## ordered InAs0.5Sb0.5 (No. 99), tellurium on the arsenic site (Te_{As}) (site 1 of 4), substituted fraction x = 1/8
PBE results
lattice constant a: 5.896 Å
c-axis length: 12.78 Å
avg. dopant–NN distance: 2.644 Å
volume change per atom: 2.512 %

## Ga2Al3As4Sb (No. 160), (11-20)-oriented surface, 8.1 Å thin film
PBEsol results
surface energy γ: 0.68 J/m^2

## Cu2GaBSe4 (I-4), (100) surface, 10.8 Å film
PBEsol results
surface energy γ: 0.89 J/m^2

## Li4PH (No. 88), (001)-oriented surface, 12.1 Å thin film
HSE06@PBE results
CBM depth below vacuum: 1.77 eV